DFT results

r2SCAN meta-GGA predicts that Ga3AlSb4 [P-4m2] (remark: without LO-TO splitting) has a highest optical phonon frequency at Γ of 334 cm⁻¹.
GGA-PBEsol predicts that Na2YAgI5Br [P1] (remark: without LO-TO splitting) has a highest optical phonon frequency at Γ of 191 cm⁻¹.
GGA-PBEsol gives ordered Ga0.2In0.8N [I-4m2] (remark: without LO-TO splitting) a highest optical phonon frequency at Γ of 601 cm⁻¹.
PET-MAD-S 1.6 (machine-learned potential) gives CuPSe [Pnma] (remark: without LO-TO splitting) a highest optical phonon frequency at Γ of 415 cm⁻¹.
GGA-PBEsol gives ordered InAs0.8Sb0.2 [I-4] ([001], [110] shear strain component = +3.6%) (remark: without LO-TO splitting) a highest optical phonon frequency at Γ of 218 cm⁻¹.
EAM (force field) gives TiCuAl4 [I4/mmm] (remark: without LO-TO splitting) a highest optical phonon frequency at Γ of 331 cm⁻¹.
EAM (force field) predicts that Ta5Cu [Cmmm] (remark: without LO-TO splitting) has a highest optical phonon frequency at Γ of 176 cm⁻¹.
GGA-PBEsol gives ScTaO4 [C2/c] (remark: without LO-TO splitting) a highest optical phonon frequency at Γ of 804 cm⁻¹.
r2SCAN meta-GGA gives WMoCoAl [F-43m] (remark: without LO-TO splitting) a highest optical phonon frequency at Γ of 328 cm⁻¹.
GGA-PBEsol gives YRh2NiB [P4/mmm] (remark: without LO-TO splitting) a highest optical phonon frequency at Γ of 547 cm⁻¹.
rVV10 predicts that NbS2F2 [P-1] (remark: without LO-TO splitting) has a highest optical phonon frequency at Γ of 556 cm⁻¹.
PET-OMat-S (machine-learned potential) gives TiRu5Si4 [P4/mmm] (remark: without LO-TO splitting) a highest optical phonon frequency at Γ of 462 cm⁻¹.